Task: estimate the GGA-PBEsol result for monoclinic Y2Tl2Te3S (Cm).
Answer: bulk modulus B 36 GPa

Task: estimate the SevenNet-0 (machine-learned potential) result for tetragonal Nb2IrZn (P4/mmm) (remark: doubtful: it relaxed to a cell whose proportions differ from the given one's by over 8%).
Answer: bulk modulus B 157 GPa

Task: estimate the GGA-PBEsol result for triclinic SrAs2Se2S2 (P1).
Answer: bulk modulus B 21 GPa

Q: What does PET-OMat-S (machine-learned potential) give for MgZn4S4Se (Imm2)?
A: The bulk modulus B is 63 GPa.

Q: What does GGA-PBEsol give for orthorhombic Mg3CdAs8 (C222)?
A: The bulk modulus B is 42 GPa.

Q: What does GGA-PBEsol give for tetragonal TaAgGe2 (P4/nmm)?
A: The bulk modulus B is 148 GPa.

Q: What does GGA-PBEsol give for rhombohedral CdAlAsS (R3m)?
A: The bulk modulus B is 67 GPa.

Q: What does GGA-PBEsol give for tetragonal MgWPt2 (P4/mmm)?
A: The bulk modulus B is 195 GPa.

Q: What does PET-OMat-S (machine-learned potential) give for tetragonal CrCu3As2 (P-4m2)?
A: The bulk modulus B is 105 GPa.

Task: estimate the PET-MAD-S 1.6 (machine-learned potential) result for tetragonal TaGeP (P4/nmm).
Answer: bulk modulus B 148 GPa

Task: estimate the MACE-MPA-0 (machine-learned potential) result for tetragonal SrBe2P2 (I4/mmm).
Answer: bulk modulus B 66 GPa

Task: estimate the GGA-PBEsol result for Pb3CdSSe3 (Cm).
Answer: bulk modulus B 57 GPa

Task: estimate the GGA-PBEsol result for LiBiCl6 (P312).
Answer: bulk modulus B 16 GPa

Task: estimate the PET-OMat-S (machine-learned potential) result for tetragonal Zr6IrPd (I4/mmm).
Answer: bulk modulus B 115 GPa

Task: estimate the DFT-LDA result for trigonal GaGeSb (P-3m1).
Answer: bulk modulus B 58 GPa

Task: estimate the GGA-PBEsol result for YAuNi (Imma).
Answer: bulk modulus B 131 GPa

Q: What does r2SCAN meta-GGA give for AgAuNi10 (C2/m) (remark: doubtful)?
A: The bulk modulus B is 184 GPa.

Task: estimate the PET-OMat-S (machine-learned potential) result for orthorhombic Co4GaSn3 (Pmmm).
Answer: bulk modulus B 128 GPa

Task: estimate the PET-OMAD-S (machine-learned potential) result for rhombohedral InGa6P7 (R3m).
Answer: bulk modulus B 76 GPa

Task: estimate the GGA-PBEsol result for orthorhombic vanadium monohydride (VH) (Cccm).
Answer: bulk modulus B 198 GPa

Task: estimate the GGA-PBEsol result for monoclinic LuTaSe4 (C2/c).
Answer: bulk modulus B 71 GPa

Q: What does PET-OMat-S+D3(BJ) (machine-learned potential) give for rhombohedral In3Ga4P7 (R3m)?
A: The bulk modulus B is 72 GPa.

Q: What does MACE-MPA-0 (machine-learned potential) give for CaZr2SO8 (Cmmm)?
A: The bulk modulus B is 160 GPa.

Q: What does DFT-LDA give for trigonal CsTl2I3 (P-3m1)?
A: The bulk modulus B is 23 GPa.